Compound & Case & Method & Remark & Result \\
\hline
gas-phase reaction Mo(MeCp)(CO)(NO) + Si(NH2)4 → MoH(NHSi(NH2)3)(MeCp)(CO)(NO) & second reactant: a molecular model of an amino group; surface modeled: silicon nitride & r2SCAN-D4//ωB97X-D3(BJ) & not checked against measurements & enthalpy of the singlet transition state relative to the separated reactants at 298 K -28.4 kJ/mol \\
gas-phase reaction WCl6 + NH3 → WCl5(NH2) + HCl & - & ωB97M(2)//PBE0-D3(BJ) & not checked against measurements; the barrier from the reactants' complex may be much higher & ΔH^‡ at 298 K for one step, referenced to isolated reactants 74.6 kJ/mol \\
the gas-phase reaction Zn(C2H5)Cl → ZnHCl + C2H4 & - & RPBE//PBE0-D3(BJ) & the same calculation in ωB97M-V missed its lab check on main-group barriers & activation enthalpy at 298 K (one step) 213.7 kJ/mol \\
the gas-phase reaction Hf(OMe)3(OEt) → HfH(OMe)3 + MeCHO & - & CCSD(T)//ωB97M-V & not checked against measurements; the saddle lies below the separated products & enthalpy of activation at 298 K (one step) 210.3 kJ/mol \\
gas-phase reaction WOCl4 + H2O → WOCl3(OH) + HCl & - & ωB97M(2)//PBE0-D3(BJ) & not checked against measurements; the barrier from the reactants' complex may be much higher & ΔH^‡ at 298 K for one step, referenced to isolated reactants 16.2 kJ/mol \\
gas-phase reaction BiEt3 → BiHEt2 + C2H4 & - & r2SCAN-D4//PBE0-D3(BJ) & not checked against measurements & enthalpy of activation at 298 K (one step) 200.0 kJ/mol \\
gas-phase reaction MoF6 + cyclo[NHSiH2NHSiH2] → Mo(cyclo[NSiH2NHSiH2])F5 + HF & second reactant: a molecular model of a silazane ring of two Si; surface modeled: silicon nitride & PBE0-D3(BJ)//ωB97X-D3(BJ) & not checked against measurements; a structure keeps a stray imaginary mode & enthalpy of the singlet transition state relative to the separated reactants at 298 K 55.0 kJ/mol \\
metathesis reaction MoBr$_4$ + Si$_2$H$_6$ → MoHBr$_3$ + SiH$_3$SiH$_2$Br in the gas phase & - & r2SCAN-D4//ωB97X-D3(BJ) & not checked against measurements & Δ‡H at 298 K (triplet PES, referenced to separated reactants) 91.8 kJ/mol \\
the gas-phase reaction Zr(NEtMe)(OMe)3 → Zr(NHMe)(OMe)3 + C2H4 & - & CCSD(T)//PBE0-D3(BJ) & not checked against measurements & enthalpy of activation at 298 K (one step) 278.0 kJ/mol \\
gas-phase reaction B(iBu)Cl2 → BHCl2 + Me2C=CH2 & - & ωB97M-V//PBE0-D3(BJ) in PySCF & this method missed its lab check & enthalpy of activation at 298 K (one step) 135.0 kJ/mol \\
gas-phase reaction Hf(vinyl)4 → HfH(vinyl)3 + C2H2 & - & ωB97M(2)//ωB97M-V & not checked against measurements; the saddle lies below the separated products & enthalpy of activation at 298 K (one step) 167.0 kJ/mol \\
gas-phase reaction In(NEtMe)3 + NH3 → In(NH2)(NEtMe)2 + HNEtMe & - & ωB97M-V//PBE0-D3(BJ) & not checked against measurements; the saddle lies below the separated products; the reactants first form a complex; the barrier from the reactants' complex may be much higher & ΔH^‡ at 298 K for one step, referenced to isolated reactants -29.9 kJ/mol; single-step activation free energy from separated reactants at 298 K and 1 bar 18 kJ/mol; single-step activation free energy from separated reactants at 500 K and 1 bar 52 kJ/mol; single-step activation free energy from separated reactants at 700 K and 1 bar 84 kJ/mol \\